Calculated properties

DFT-HSE06 predicts that Zn substituting for Cu in Zr3NiCu2Al3 (P31m) (1 in 6) has a density of states within about 0.4 eV of the Fermi energy of 0.325 states/eV per atom.
DFT-r2SCAN gives La substituting for Y (LaY) in Y3InO (P6_3/mmc) (16.7% La doping) a density of states within about 0.4 eV of the Fermi energy of 0.796 states/eV per atom.
DFT-PBEsol gives Pd substituting for Co (Pd_{Co}) in L12 VCo3 (1-in-24 replacement) a density of states within about 0.4 eV of the Fermi energy of 0.994 states/eV per atom.
DFT-PBEsol predicts that a neutral Sc antisite on the Si site (ScSi) (next to 6 Sc and 3 Zr) in ScZrSi (P-62m) (supercell of 27 atoms) has a density of states within about 0.4 eV of the Fermi energy of 0.980 states/eV per atom.
DFT-r2SCAN predicts that a neutral Si vacancy (site 1 of 3) in Ca2TaPt3Si4 (P-4m2) (40-atom cell) has a density of states within about 0.4 eV of the Fermi energy of 0.398 states/eV per atom.
r2SCAN+SOC predicts that a neutral Cu-on-Mo antisite (8-fold site) in Nb5Mo4Cu (P4/mmm) (40-atom cell) has a density of states within about 0.4 eV of the Fermi energy of 0.775 states/eV per atom.
HISS predicts that La substituting for Ca in Ca2Pd4Ge3Si (C222) (1 in 6) has a density of states within about 0.4 eV of the Fermi energy of 0.333 states/eV per atom.
vdW-DF2 gives Bi substituting for Ge (BiGe) in MnGe2 (I4/mcm) (1-in-16 replacement) a density of states within about 0.4 eV of the Fermi energy of 0.691 states/eV per atom, a spin polarization ratio near the Fermi energy of 12.13 %, a M_tot per cell of 9.988 Bohr magnetons and a largest atomic spin magnetic moment of 1.411 Bohr magnetons.
DFT-r2SCAN gives EuZnIn (Imm2) a density of states within about 0.4 eV of the Fermi energy of 1.967 states/eV per atom, a spin polarization ratio near the Fermi energy of 82.65 %, a largest atomic spin magnetic moment of 6.951 Bohr magnetons and a mixing energy relative to EuIn2 and EuZn2 in the Imma structure of -24.57 meV per atom.
HISS predicts that a neutral missing As atom (VAs) (site 2 of 3) in Zr2CuAs4 (P-4m2) (supercell of 28 atoms) has a density of states within about 0.4 eV of the Fermi energy of 0.177 states/eV per atom.
GFN1-xTB (tight binding) gives Ge2Si13C (Cm) a density of states within about 0.4 eV of the Fermi energy of 0.092 states/eV per atom.
DFT-PBEsol predicts that Sr3Au4Cu2 (C2/m) has a density of states within about 0.4 eV of the Fermi energy of 0.388 states/eV per atom.